## tetragonal GeO₂, germanium-site arsenic (As(Ge)), charge 0, spin 1/2, about D2h symmetry, nucleus: O with 3 Ge at 1.87 to 1.91 Å, 4.42 Å from the atom with the most spin, mean of 8 alike
HSE06 results
remark: this charge is never the stable one
a_iso(¹⁷O): -7.57 MHz
¹⁷O anisotropic HFCC A_aniso (A∥ = A_iso + 2A_aniso): -0.84 MHz
CQ(¹⁷O): 8.03 MHz
asymmetry parameter of the electric-field-gradient (EFG) tensor: 0.09
Voronoi atomic spin population ρ: 0.005 electrons
integrated s spin density inside the atomic PAW sphere: 0.001 electrons